DFT results

Compound; Symmetry; Functional; Formation energy from the elements [eV/atom]
orthorhombic K5Li2NdF10; No. 62; r2SCAN meta-GGA; -3.3